DFT results

calcium vanadium oxide CaV₄O₁₁ (space group #12) by DFT (r2SCAN) -> ω_max(Γ) without LO-TO splitting 1082 cm^-1, position of the strongest Raman peak between 120 and 400 cm⁻¹ 156 cm^-1, Raman efficiency of the most intense line between 120 and 400 cm⁻¹ 797.3 10⁻⁹ per cm and steradian, peak area of the strongest Raman mode in the 120–400 cm⁻¹ region normalized to the area of the entire spectrum 24 %, total Raman efficiency S_tot in the 120–400 cm⁻¹ window without LO lines 1692.4 10⁻⁹ per cm and steradian
YHfN2 (space group R-3m) by DFT (r2SCAN) -> ω_max(Γ) without LO-TO splitting 561 cm^-1, wavenumber of the softest optical phonon 138 cm^-1, frequency ω for in-phase motion of yttrium and its periodic copies 188 cm^-1
Al₂O(TeO₃)₂ (space group #164) by DFT (r2SCAN) -> ω_max(Γ) without LO-TO splitting 996 cm^-1, position of the strongest Raman peak between 120 and 400 cm⁻¹ 206 cm^-1, Raman efficiency of the most intense line between 120 and 400 cm⁻¹ 29.1 10⁻⁹ per cm and steradian, peak area of the strongest Raman mode in the 120–400 cm⁻¹ region normalized to the area of the entire spectrum 10 %, total Raman efficiency S_tot in the 120–400 cm⁻¹ window without LO lines 40.1 10⁻⁹ per cm and steradian
lithium cadmium bromide Li₂CdBr₄ (space group #65) by r2SCAN+rVV10 -> ω_max(Γ) without LO-TO splitting 307 cm^-1, position of the strongest Raman peak between 120 and 400 cm⁻¹ 152 cm^-1, Raman efficiency of the most intense line between 120 and 400 cm⁻¹ 280.9 10⁻⁹ per cm and steradian, peak area of the strongest Raman mode in the 120–400 cm⁻¹ region normalized to the area of the entire spectrum 63 %, total Raman efficiency S_tot in the 120–400 cm⁻¹ window without LO lines 358.5 10⁻⁹ per cm and steradian